DFT results

We ran PET-OMat-S (machine-learned potential) on Cd2SeS in C2/m (remark: without LO-TO splitting) and found that its ω_max(Γ) is 216 cm⁻¹.
When LaSc2AlN4 in R3m is calculated with PET-OMAD-S (machine-learned potential) (remark: without LO-TO splitting), the ω_max(Γ) is 633 cm⁻¹.
We ran r2SCAN+D3(BJ) on TeAsCl in P63mc (+1.2% uniaxial strain along [1-100]) (remark: without LO-TO splitting) and found that its ω_max(Γ) is 261 cm⁻¹.
We ran HISS on V2Mn in I4/mmm (-1% biaxial strain in the (110) plane) (remark: without LO-TO splitting) and found that its ω_max(Γ) is 429 cm⁻¹.
We ran HSE06 on TiAuZn2 in P4/mmm (remark: without LO-TO splitting) and found that its ω_max(Γ) is 266 cm⁻¹.
When Y4InAl in P-6m2 is calculated with r2SCAN (remark: without LO-TO splitting), the ω_max(Γ) is 234 cm⁻¹.
When Hf3NbC2N2 in P4/mmm is calculated with PBEsol (remark: without LO-TO splitting), the ω_max(Γ) is 646 cm⁻¹.
We ran PBEsol on RbK2Ag3Sb2 in R-3m (remark: without LO-TO splitting) and found that its ω_max(Γ) is 206 cm⁻¹.
When ZrMoSe4 in Pmmn is calculated with GFN1-xTB (tight binding) (remark: doubtful: it relaxed to a cell whose proportions differ from the given one's by over 8%; without LO-TO splitting), the ω_max(Γ) is 251 cm⁻¹.
We ran HSE06 on V2MoCr in Fm-3m (+0.75% uniaxial strain along [110]) (remark: without LO-TO splitting) and found that its ω_max(Γ) is 324 cm⁻¹.
When VCo3S4 in P-43m is calculated with LDA (remark: without LO-TO splitting), the ω_max(Γ) is 488 cm⁻¹.
We ran HSE06 on CuAlSe2 in P42/m (remark: without LO-TO splitting) and found that its ω_max(Γ) is 440 cm⁻¹.